Computed values

the gas-phase dissociation PtF → Pt + F by B2GP-PLYP-D3(BJ)//ωB97X-D3(BJ) (remark: not checked against measurements; a ground state's spin is unsure) → bond dissociation energy at 0 K 3.42 eV
gas-phase dissociation LaMeCl2 → LaCl2 + CH3 by B2GP-PLYP-D3(BJ)//ωB97X-D3(BJ) (remark: not checked against measurements) → bond dissociation energy at 0 K 2.65 eV
the gas-phase dissociation GaH2(OMe) → GaH2 + OCH3 by PBE0-D3(BJ)//ωB97X-D3(BJ) (remark: not checked against measurements) → bond dissociation energy at 0 K 3.80 eV
the gas-phase dissociation ZnH(SiMe3) → ZnH + SiMe3 by ωB97M-V//ωB97X-D3(BJ) (remark: not checked against measurements) → bond dissociation energy at 0 K 2.93 eV